Simulation summary

1. BInN2 [P-6m2]: PET-OMAD-S (machine-learned potential) elastic constant C11 -1397 GPa, elastic constant C12 1869 GPa, elastic constant C13 112.1 GPa, elastic constant C33 191.3 GPa, elastic constant C44 86.73 GPa
2. C7Ge5 [P3m1]: MACE-MPA-0 (machine-learned potential) elastic constant C11 193.7 GPa, elastic constant C12 147.4 GPa, elastic constant C13 33.66 GPa, elastic constant C33 124.1 GPa, elastic constant C44 -5.88 GPa
3. BGe2Ta [R3m]: PET-OMat-S (machine-learned potential) elastic constant C11 175.3 GPa, elastic constant C12 85.13 GPa, elastic constant C13 55.63 GPa, elastic constant C33 146.2 GPa, elastic constant C44 -73.10 GPa
4. MoNi [Pm-3m]: vdW-DF-cx (remark: doubtful: the cell is unstable against strain in DFT) elastic constant C11 123.3 GPa, elastic constant C12 318.3 GPa, elastic constant C44 90.25 GPa
5. Br2ClNa [P4/mmm]: PET-MAD-S 1.6 (machine-learned potential) elastic constant C11 31.16 GPa, elastic constant C12 8.59 GPa, elastic constant C13 0.59 GPa, elastic constant C33 59.45 GPa, elastic constant C44 -2.73 GPa
6. HfNbO4 [P-4m2]: MACE-MPA-0 (machine-learned potential) elastic constant C11 354.8 GPa, elastic constant C12 249.4 GPa, elastic constant C13 90.13 GPa, elastic constant C33 287.2 GPa, elastic constant C44 -53.14 GPa
7. VFe2Sn [Fm-3m]: SevenNet-0 (machine-learned potential) (remark: not the ground state) elastic constant C11 173.6 GPa, elastic constant C12 143.1 GPa, elastic constant C44 -55.22 GPa
8. Au3Ni3Sn2 [P-6m2]: MACE-MPA-0 (machine-learned potential) elastic constant C11 101.0 GPa, elastic constant C12 101.7 GPa, elastic constant C13 110.2 GPa, elastic constant C33 173.2 GPa, elastic constant C44 38.70 GPa